Calculated properties

We ran HSE06 ΔSCF on r2SCAN+rVV10 geometries on a Cl atom (bonded to Mo; one of 2 alike) of intact adsorbed MoO2Cl2 on bare zinc-blende ZnS(110) (coverage 0.82 per nm²) (remark: not checked against measurements; less sure, as electrons probably drifted into a level that the hole pulls down) and found that its Cl 2p3/2 BE shift (reference: Cl attached to Mo in MoO2Cl2 vapor) is -2.15 eV. We ran RPBE//rev-vdW-DF2 on the reaction Zr(MeCp)(CH3)* → Zr(MeCp)* + CH3* on Si-terminated ZrSi2(021) (axes c < a < b) (remark: this method puts whole depositions too far uphill) and found that its ΔE of reaction with adsorbates at infinite separation is -1.24 eV. When Pt on Al's site in InAl3P4 (P-43m) (an ordered alloy) is calculated with r2SCAN with HSE06 band edges (remark: a charge may not be stable), the maximum stable charge state, q_max is 2 e. We ran r2SCAN on HSE06 geometries on Ge-site Mo (Mo_Ge) in rutile GeO2 (P42/mnm, no. 136) (charge 0, spin 1, about D2h symmetry, nucleus: Mo with 6 O at 1.97 to 1.99 Å, part of the defect and with the most spin) (remark: transition-metal guests' couplings missed their lab check; the orbital term is left out, and may be large) and found that its A_iso(⁹⁵Mo) is 69.0 MHz and its anisotropic ⁹⁵Mo hyperfine constant b (A∥ = a + 2b) is -12.8 MHz. We ran PBEsol on HSE06 geometries on a defect pair of O-site F and O-site Cl (F_O–Cl_O) in monoclinic ZrO2 (P21/c, no. 14) (charge -1, spin 1/2, on the O site with 3 Zr at a mean 2.09 Å and the O site with 3 Zr at a mean 2.09 Å, about C1 symmetry, nucleus: Zr with 7 O at 2.06 to 2.29 Å, 3.26 Å from the atom with the most spin) (remark: not checked against measurements; this charge is never the stable one) and found that its quadrupolar coupling constant of ⁹¹Zr is -19.9 MHz. We ran RPBE on r2SCAN+rVV10 geometries on a shorted capacitor of tetragonal (P4mm) PbTiO3 (001) on SrO-ended SrRuO3(001) and under Pt(001) (17 cation planes thick, ending in TiO2, cubic perovskite SrRuO3 and fcc Pt strained to fit the film, abrupt single-domain model, polarized away from the top interface) (remark: the same calculation in HSE06 missed its lab check; carriers spilled into the film in r2SCAN+rVV10, so barriers and fields reflect a pinned band edge, not the interface) and found that its electron barrier Φe at the interface with negative bound polarization charge is 0.57 eV, its electron barrier Φe at the interface with positive bound polarization charge is -0.36 eV, its φBp at the interface where P points from the electrode into the film is 1.16 eV and its p-type Schottky barrier with polarisation pointing towards the interface is 2.08 eV. When a regular Si atom (as a self-trapping site) near the interface of HfO2/nitrided SiO2 on Si(001) (second SiO2/HfO2 interface (3), 2.9 Å into the amorphous SiO2, at a site bonded to 4 O) is calculated with HISS (remark: one site in one model; shallow levels aren't counted), the stable charge q for EV ≤ EF ≤ EC of Si is 0.00 e. We ran harmonic transition-state theory on rev-vdW-DF2 on the reaction MoH2Cp2* → MoHCp2* + H* on Si-terminated tetragonal MoSi2(112) precovered with 4.8 I per nm² (slab cell with a surface area of 1.65 nm²) (remark: this method missed its lab check on clean surfaces' barriers; the surface itself rearranges; the layer rearranges into a higher form than its reference, and a lower one may exist; any barrier to entering the layer is left out; may be too fast, as any rise to the separated fragments isn't counted) and found that its decadic logarithm of the reactive sticking coefficient at 300 °C in the absence of blocking by the layer is -2.5.